tetragonal barium manganese phosphide BaMnP (space group No. 129)
functional: LDA
density of states within about 0.4 eV of the Fermi level: 0.900 states/eV per atom
spin polarisation near the Fermi level: -23.52 %
largest spin moment on one atom: 1.392 μB

TaNbMo2 (space group P4/mmm), (110) surface, 6.8 Å film
functional: HSEsol+SOC
work function: 4.81 eV

Cs2SeO3 (space group P-3m1)
functional: GGA-PBEsol
formation energy: -1.54 eV per atom

trigonal InBSb₂ (space group No. 156)
functional: LDA
volume: 25.1 Å³ per atom

tetragonal Cu₂AlBSe₄ (space group No. 82)
functional: r2SCAN+D3(BJ)
computed band gap: 1.82 eV

In₈Te₂Se₃S₃, 2D form
functional: HISS
remark: doubtful
ionization energy: 6.26 eV

Y2Sc4Ge3O2 (space group I4/mmm), neutral O vacancy, 33-atom cell
functional: GGA-PBEsol
density of states within about 0.4 eV of the Fermi level: 0.571 states/eV per atom

orthorhombic tungsten rhenium selenide W₃ReSe₈ (space group No. 44), sulfur incorporated on the selenium sublattice (site 4 of 4), 1 in every 16 substituted
functional: r2SCAN+rVV10
substitution energy: -0.64 eV

hexagonal titanium selenide TiSe (space group No. 187)
functional: optB86b-vdW
computed band gap: 0.00 eV

(110)-oriented tetragonal Ru₂NiGeSi₂ surface (space group No. 123), d_slab = 8.4 Å
functional: MACE-MPA-0 (machine-learned potential)
surface energy: 1.01 J/m²

rhombohedral barium hafnium sulfide BaHfS₃ (space group No. 167)
functional: r²SCAN
formation energy: -2.16 eV per atom

tetragonal intermetallic VCr₂Mn₃ (space group No. 123), tungsten incorporated on the chromium sublattice, 1 in every 8 substituted
functional: r²SCAN
substitution energy: 0.00 eV

CaMg3F8 (space group Pm-3m)
functional: rSCAN
computed band gap: 7.09 eV

β-CsBiS2 (space group P21/c), (001) surface, 3.6 Å film
functional: HSE
computed band gap: 2.92 eV
measured: bulk CsBiS2 (β, CsSbS2 type, P21/c): band gap 1.43 eV

orthorhombic intermetallic IrAl₃ (space group No. 62), indium incorporated on the aluminum sublattice (site 1 of 2), 1 in every 24 substituted
functional: GGA-PBEsol
lattice constant a: 7.098 Å
lattice constant b: 7.614 Å
lattice constant c: 4.745 Å
mean distance from the doped site to its 3 nearest neighbours: 2.695 Å
change in volume per atom: 1.371 %

orthorhombic intermetallic RhNi₄CuAl₆ (space group No. 38), neutral nickel vacancy (site 4 of 4), simulation box of 24 atoms
functional: r²SCAN
mean outward shift of the defect site's first shell of neighbours: -0.042 Å
largest shift of a host atom: 0.046 Å